Calculated properties

tetragonal SrAuO<sub>2</sub> (space group P4/mmm, No. 123) by SevenNet-l3i5 (machine-learned potential) => elastic constant C<sub>44</sub> 21.65 GPa, VRH Poisson's ratio 0.317, longitudinal acoustic velocity (polycrystalline average) 4.382 km s⁻¹, transverse elastic wave velocity in the polycrystal 2.270 km s⁻¹, elastic-constant Debye temperature T<sub>D</sub> 301.2 K
trigonal In<sub>2</sub>Sn<sub>7</sub> (space group P-31m, No. 162) by MACE-MPA-0 (machine-learned potential) => V/N 27.5 Å3/atom
Ge4STe3 (space group R3m) by HSE06 (remark: doubtful) => calculated bandgap 0.19 eV
tetragonal CaCrS<sub>2</sub> (space group P4/nmm, No. 129) by PBEsol => calculated bandgap 0.00 eV
rhombohedral C<sub>3</sub>GeSi<sub>10</sub> (space group R3m, No. 160) by SevenNet-l3i5 (machine-learned potential) => minimum optical phonon frequency ω<sub>min</sub> at the Γ point (imaginary modes negative) 56.58 cm^-1
tetragonal Y<sub>2</sub>MgAl (space group P4/mmm, No. 123) by PBEsol => elastic-constant Debye temperature T<sub>D</sub> 330.3 K
trigonal CoAuCu<sub>4</sub>Sn<sub>6</sub> (space group P-3m1, No. 164) by LDA => near-Fermi-level density of states (DOS, window half-width ≈ 0.4 eV) 0.456 states/eV per atom
rhombohedral CdGa<sub>4</sub>Sb<sub>4</sub>S (space group R3m, No. 160), [11-20] axis strained uniaxially by +2.4% by HSE06 => mean transverse strain ε<sub>trans</sub> -0.554 %
YPdAl5 (space group P4/mmm) by BLYP => calculated bandgap 0.00 eV
monoclinic PNO<sub>2</sub>F<sub>6</sub> (space group C2/m, No. 12) by HSE06+D3 => calculated bandgap 5.73 eV
tetragonal Ti<sub>6</sub>RuRh (space group I4/mmm, No. 139) by PBEsol => V/N 15.3 Å3/atom
monoclinic GdO<sub>2</sub> (space group C2/m, No. 12) by HISS => calculated bandgap 6.02 eV
Li2ReCl6 (space group P-31m), on the lattice of Li2ReBr6 by HSE06 => calculated bandgap 3.01 eV
tetragonal Pt<sub>5</sub>PbP (space group P4/mmm, No. 123), (110) biaxial strain, ε = -1.2% by r²SCAN => V/N 16.2 Å3/atom
orthorhombic MnFePt<sub>2</sub>Ni<sub>4</sub> (space group Pmm2, No. 25), (001) biaxial strain, ε = +1.6% by r²SCAN => magnetization M 1.32 μB per atom
monoclinic HfZrSi<sub>4</sub>C<sub>6</sub> (space group Cm, No. 8), (001) biaxial strain, ε = +2% by HSE06 => calculated minimum direct energy gap 1.244 eV, hole effective mass (harmonic mean over directions) 0.939 mₑ, E<sub>strain</sub> 9.249 meV atom⁻¹, average in-plane stress (tensile positive) 6.411 GPa
rhombohedral CuGa<sub>4</sub>MnSe<sub>8</sub> (space group R3m, No. 160), at the lattice parameters of CuIn<sub>4</sub>MnSe<sub>8</sub> by PBEsol+DMFT => calculated bandgap 0.00 eV
tetragonal AuZn<sub>2</sub>Pd (space group P4/mmm, No. 123) by TM => enthalpy of formation -0.39 eV atom⁻¹
Zn3Hg3S5Se (space group P1) by WC => hole effective mass (harmonic mean over directions) 0.222 mₑ
monoclinic Pb<sub>7</sub>SnS<sub>6</sub>Se<sub>2</sub> (space group C2/m, No. 12), (100) biaxial strain, ε = -0.5% by HSE06 => calculated minimum direct energy gap 0.647 eV, E<sub>strain</sub> 0.387 meV atom⁻¹, average in-plane stress (tensile positive) -0.423 GPa
triclinic Cu<sub>2</sub>HPSe<sub>4</sub> (space group P1, No. 1), at the lattice parameters of Cu<sub>2</sub>HPS<sub>4</sub> by HSE06 => calculated bandgap 1.41 eV
tetragonal Zr<sub>4</sub>Ti<sub>4</sub>ZnAg<sub>3</sub> (space group I4mm, No. 107) by rVV10 => near-Fermi-level density of states (DOS, window half-width ≈ 0.4 eV) 0.981 states/eV per atom
monoclinic Cu<sub>2</sub>HgGa<sub>2</sub>S<sub>5</sub> (space group Cm, No. 8) by PBEsol => enthalpy of formation -0.52 eV atom⁻¹
triclinic FeSeSN<sub>3</sub>Cl<sub>2</sub> (space group P-1, No. 2) by r2SCAN+rVV10 => calculated bandgap 0.63 eV
cubic CrAu<sub>3</sub> (space group Pm-3m, No. 221), (001) biaxial strain, ε = +2% by LDA => near-Fermi-level density of states (DOS, window half-width ≈ 0.2 eV) 0.500 states/eV per atom, mean Fermi velocity ⟨v<sub>F</sub>⟩ 4.661 10⁵ m/s, spin polarization around the Fermi energy 2.82 %, highest spin moment of any atom 3.731 μB, magnetocrystalline anisotropy per atom (positive favours an easy axis over an easy plane) -0.106 meV atom⁻¹, E<sub>MCA</sub>/V (easy axis positive) -1.050 MJ/m³
orthorhombic Gd<sub>3</sub>SbO<sub>7</sub> (space group Cmcm, No. 63) by PBEsol => mass per unit volume 7.859 g cm⁻³, avg. NN distance r<sub>NN</sub> 2.111 Å, a 7.466 Å, cell parameter along the b axis 10.60 Å, unit cell dimension c 7.536 Å, average Sb-site bond length (6 nearest neighbors) 1.994 Å
orthorhombic TiTaCo<sub>2</sub>Al<sub>4</sub> (space group Pmm2, No. 25), (010) biaxial strain, ε = +1.5% by r²SCAN => near-Fermi-level density of states (DOS, window half-width ≈ 0.2 eV) 0.404 states/eV per atom, E<sub>strain</sub> 5.413 meV atom⁻¹, average in-plane stress (tensile positive) 3.978 GPa
tetragonal VMnAl<sub>2</sub> (space group P4/mmm, No. 123), (001) biaxial strain, ε = +1.5% by PBEsol+SOC => magnetization M 0.52 μB per atom
rhombohedral Hf<sub>4</sub>NbCN<sub>4</sub> (space group R3m, No. 160) by MACE-MPA-0 (machine-learned potential) (remark: without LO-TO splitting) => maximum zone-center phonon frequency (no LO-TO splitting) 520 cm^-1
Mg3Y3PtCuAl (space group P-6) by BEEF-vdW => V/N 22.4 Å3/atom
Cs2Li4Ac2BiSb3 (space group Cm) by r²SCAN => V/N 34.4 Å3/atom
Hf2Ni2AlAs (space group I-42d) by HSE06 => calculated bandgap 0.71 eV